Simulation summary

hexagonal BeTaB (P6$_3$/mmc) by DFT-PBEsol → minimum eigenvalue of the electron-phonon resistivity tensor ρ$_e$-ph at room temperature 9.19 μΩ·cm, maximum-to-minimum directional resistivity ratio 1.09, resistivity of a square wire of width 8 nm at room temperature 50.8 μΩ·cm
cubic HfSr$_3$P$_3$H (Pm-3m), temperature: 300 by PET-OMat, anharmonic (SCPH), at 300 K, on a structure that the potential relaxed and DFT didn't → equilibrium volume at room temperature (SCPH, MLIP) 24.78 Å³ per atom
K2NiF4-type Ca$_2$GeO$_4$ (I4/mmm) by r2SCAN, averaged at 300 K → mean hole effective mass m$_h$* 1.424 m_0
GaPH2I2 (C2221) by DFT-HSE06 → theoretical minimum direct energy gap 3.66 eV
CsCl-type CuZr, wavelength: 633, thickness: 10 by DFT-PBE → b* 14, chroma 14, flat-surface absorptance averaged over the solar spectrum 40 %, visible light transmittance of a 10 nm thick film 35 %, spectral width of the hyperbolic region 0.00 eV
Sc2Se3 (Immm) by DFT-r2SCAN → optical dielectric constant 8.62, lowest optical phonon frequency 78 cm-1, maximum zone-center phonon frequency with LO-TO splitting 311 cm-1, maximum refractive index n over all polarization directions 3.05, max. principal BEC of Sc 4.48 e
triclinic In$_2$CuSi$_2$As$_5$ (P1) by DFT-HSE06 → magnetization M 0.0 μB/atom
monoclinic Cs$_3$SbSe$_4$ (P2$_1$/m) by r2SCAN+rVV10 → volume per atom 41 Å³ per atom
orthorhombic Cu$_3$LiO$_2$ (Ibam) by DFT-HSE06 → magnetization M 0.0 μB/atom
Zr2SiAsTe2 (P-4m2) by r2SCAN+rVV10 → E$_f$ -1.0 eV/atom
Li3Cu4S4 (P2/m) by r2SCAN+rVV10, from the optical spectrum → free-carrier plasma energy 2.17 eV
Li5Al3Si2P2 (P-4m2) by DFT-r2SCAN → effective mass of electrons 0.37 m_0
monoclinic V$_2$CaO$_6$ (C2/m) by r2SCAN, of the electrons alone → refractive index 1.934, Δn 0.247
Cd(OH)Br (P3m1) by at 0 K, r2SCAN+rVV10 → largest linear electro-optic coefficient at constant strain 6.02 pm/V, maximum clamped electro-optic figure of merit n³r 40.5 pm/V, best-direction ratio of clamped n³r to the dielectric constant along the field 6.78 pm/V
orthorhombic ZnLi$_2$Ge$_3$ (Pmn2$_1$), anion: Ge by DFT-r2SCAN → ΔE$_{hydrolysis}$ (to GeH$_4$) -1.51 eV per H₂O
Ba2H3I (P-3m1) by DFT-r2SCAN → E$_f$ -1.1 eV/atom
trigonal GeBrCl$_4$ (P-3) by DFT-r2SCAN → minimum CB to CB+1 separation ΔE$_{min}$ around the CBM 2.07 eV, minimum VB1–VB2 splitting over states near the VBM 0.00 eV, limited m*$_{DOS}$ for electrons (r2SCAN) 1.74 m_0
double perovskite Ba2ScTaO6 (Fm-3m), temperature: 300 by DFT-r2SCAN → r2SCAN-BTE phonon thermal conductivity at room temperature, maximised over all directions 7.82 W m⁻¹ K⁻¹, average LTC at room temperature excluding isotope scattering, from r2SCAN Boltzmann transport calculations 7.85 W m⁻¹ K⁻¹, 4-phonon to total scattering rate ratio for heat-carrying modes (phonon BTE, r2SCAN, 300 K) 8 %, thermal-conductivity-weighted median phonon mean free path at room temperature from r2SCAN BTE calculations 23.3 nm, κ$_{lat}$ along the a axis at room temperature from the phonon Boltzmann equation in r2SCAN 7.82 W m⁻¹ K⁻¹, phonon thermal conductivity along b at room temperature from r²SCAN Boltzmann transport calculations 7.82 W m⁻¹ K⁻¹
trigonal SbI$_3$ by r2SCAN, of the electrons alone, at long wavelengths → Δn 0.361, refractive index 2.592 [experiment: size of the birefringence = 0.46 (single crystal, at 700 nm, 295 K, uniaxial negative), refractive index = 2.78 (at 589 nm, 298 K)]
rhombohedral Sn$_2$Rb$_2$O$_3$ (R-3m) by DFT-r2SCAN → theoretical density 4.65 g/cm3, ΔE vs. competing phases -65 meV per atom, cohesive energy of the solid 3.93 eV/atom
tetragonal CuBS$_2$ (I-42d) by r2SCAN+rVV10 → highest hole effective mass in any crystal direction 0.98 m_0, energy separation between the highest and second-highest valence bands at the VBM k-point 0.27 eV, minimum CB to CB+1 separation ΔE$_{min}$ around the CBM 1.15 eV, minimum VB1–VB2 splitting over states near the VBM 0.23 eV
cubic HgMg$_3$ (Pm-3m) by DFT-r2SCAN → E$_f$ -0.1 eV/atom [experiment: HgMg3 (phase not stated): formation enthalpy = -84.5 kJ/mol, or -0.219 eV/atom (298 K, Knudsen effusion mass spectrometry)]
orthorhombic Al$_7$Si$_2$N$_9$ (Pnma) by DFT-r2SCAN → E$_f$ -1.4 eV/atom
rhombohedral Th$_2$La (R-3m) by DFT-r2SCAN → E$_f$ 0.0 eV/atom